HSE06 gives CsBaCuF<sub>6</sub> [C2/m] a calculated E<sub>g</sub>^dir of 3.06 eV.
HSE06 gives YbAg<sub>2</sub>Sn [Fm-3m] a calculated energy band gap of 0.00 eV.
r2SCAN gives Pd<sub>5</sub>PtAs [P4/mmm] a volume-specific absorption cross-section σ<sub>abs</sub>/V of a small sphere in H₂O (400–700 nm) of 17 μm²/μm³ and a volume-specific absorption cross-section σ<sub>abs</sub>/V of a small sphere in H₂O (700–1350 nm) of 4.6 μm²/μm³.
r²SCAN+rVV10 predicts that YScSbTe [R3m] has a net magnetic moment μ of 0.14 μB per atom.
r²SCAN+U gives Bi2NiPdO6 [P21/c] an E<sub>hull</sub> of 25 meV atom⁻¹, a mass density of 9.20 g cm⁻³ and a formation energy per atom including spin-orbit coupling of -1.016 eV/atom.
r²SCAN+rVV10 gives C<sub>14</sub>H<sub>8</sub>Cl<sub>2</sub>N<sub>2</sub>O<sub>4</sub> [P-1] a number of 2p electrons per carbon atom in filled states of 2.5, a normalized first moment of the occupied C 2p projected density of states about the VBM of -5.57 eV, a number of 1s electrons per hydrogen atom in filled states of 0.6, a normalized first moment of the occupied H 1s projected density of states about the VBM of -6.49 eV, a number of 2p electrons per oxygen atom in filled states of 4.6 and a normalized first moment of the occupied O 2p projected density of states about the VBM of -4.55 eV.
r2SCAN predicts that Ta<sub>2</sub>RuB<sub>2</sub> [P4/mnc] has an unscreened free-electron (Drude) plasma energy of 3.20 eV, a minimum unscreened plasma energy over polarizations of 3.08 eV, a solar absorptance at zero transmittance of 44 %, a visible transmittance T<sub>vis</sub> at a film thickness of 10 nm of 22 %, a hyperbolic spectral bandwidth Δ(ħω) of 0.00 eV and an average interband dielectric loss factor ε″ over the 800–2500 nm band of 39.
r2SCAN predicts that Y3RuAl3 [C2/m] has a mean Bader charge on yttrium atoms of 1.51 e, a mean Bader charge on ruthenium atoms of -3.15 e and a mean Bader charge on aluminum atoms of -0.46 e.